Simulation summary

1. Ba-Pt-Zn compound BaPtZn₃ in I4mm, No. 107, Ag_Zn (5-fold site), 1 in 15: DFT (r2SCAN) lattice parameter a 4.474 Å, cell parameter along the c axis 10.75 Å, mean distance between the dopant and its 5 nearest neighbours 2.758 Å, per-atom volume change ΔV/V0 0.902 %
2. LiBaBO3 in P21/c, Ge substituting for B, 1 in 8: hybrid DFT (HSE06) lattice parameter a 6.627 Å, length of lattice vector b 7.128 Å, cell parameter along the c axis 7.629 Å, mean distance between the dopant and its 3 nearest neighbours 1.747 Å, per-atom volume change ΔV/V0 3.663 %